First-principles data

According to DFT (PBEsol), a neutral Pt-on-Co antisite (next to 8 Al, 1 Co and 1 Rh) in RhPtCo3Al10 (space group Pm) (30-atom cell) has an average outward relaxation of the first-neighbor shell around the defect of 0.067 Å and a largest displacement of a host atom of 0.111 Å. According to DFT (r2SCAN), a neutral vacant Ti site (next to 6 N) in Zr2Ti2CN3 (space group No. 160) (32-atom simulation cell) has an average outward relaxation of the first-neighbor shell around the defect of 0.115 Å and a largest displacement of a host atom of 0.125 Å.